First-principles data

Compound & Symmetry & System & measured & Theory & Result \\
\hline
HfZrSi$_{2}$O$_{8}$ & Pmm2, no. 25 & constrained to the HfZrTi$_{2}$O$_{8}$ lattice & - & PBE+D3(BJ) & mean distance to the nearest neighbour 1.944 Å; mean distance from the Si site to its 4 nearest neighbours 1.896 Å \\
lead strontium tin oxide (PbSrSn$_{2}$O$_{6}$) & P4/mmm, no. 123 & - & - & DFT-LDA & volume 13.1 Å³ per atom \\
rubidium zirconium selenide (Rb$_{4}$ZrSe$_{4}$) & P$\bar{4}$3m, no. 215 & - & - & DFT (PBEsol) & electron effective mass 0.44 electron masses \\
C49 TiSi$_{2}$ & Cmcm, no. 63 & -0.75% strain applied along the [010] axis & - & DFT-LDA & density of states within about 0.2 eV of the Fermi level 0.259 states/eV per atom \\
body-centered tetragonal In & - & - & C44 6.55 GPa (single crystal, 293 K) & r2SCAN meta-GGA & elastic constant C44 8.27 GPa \\
SrMn2Ta2O9 & Cmc21 & - & - & r2SCAN meta-GGA & magnetic moment 0.57 μB per atom \\
YLuSi$_{2}$O$_{7}$ & C2/m, no. 12 & - & - & MACE-MPA-0 (machine-learned potential) & volume 13.1 Å³ per atom \\
scandium niobium oxide (ScNbO$_{4}$) & P$\bar{4}$m2, no. 115 & - & - & AM05 & formation energy -2.93 eV per atom \\
Ca3ZnO4 & P-6m2 & - & - & r2SCAN meta-GGA & hole mass (harmonic mean over directions) 1.990 m_e \\
Mg$_{2}$Cd$_{4}$ZnHgTe$_{8}$ & Imm2, no. 44 & (001) in-plane biaxial strain of +2%, no out-of-plane cell relaxation & - & DFT (PBE) & energy relative to the unstrained cell 6.380 meV/atom; mean in-plane stress, positive in tension 1.400 GPa \\
gallium aluminum arsenide (GaAl$_{7}$As$_{8}$) & P$\bar{4}$m2, no. 115 & +1% (001) biaxial strain & - & DFT (PBEsol) & volume 23.0 Å³ per atom \\
K$_{2}$CdF$_{2}$Cl$_{2}$ & P4/mmm, no. 123 & - & - & HSE06@PBE & calculated band gap 4.85 eV \\
hafnium titanium nitride (Hf$_{3}$TiN$_{4}$) & Pm$\bar{3}$m, no. 221 & +3% (001) biaxial strain & - & r2SCAN meta-GGA & density 11.44 g/cm³; mean distance to the nearest neighbour 2.200 Å; shortest distance from Hf to its first shell of neighbours 2.200 Å; longest distance from Hf to its first shell of neighbours 2.297 Å; strain normal to the (001) plane -1.333 % \\
zinc lead sulfide (ZnPbS$_{2}$) & P4mm, no. 99 & - & - & rev-vdW-DF2 & volume 22.7 Å³ per atom \\
hafnium cobalt carbide (HfCo$_{3}$C$_{2}$) & P6/mmm, no. 191 & - & - & MACE-MPA-0 (machine-learned potential) & volume 9.5 Å³ per atom \\
Cs$_{2}$SiP$_{2}$ & Ibam, no. 72 & -0.5% strain applied along the [010] axis & - & HSE06@PBE & calculated smallest direct gap 2.362 eV \\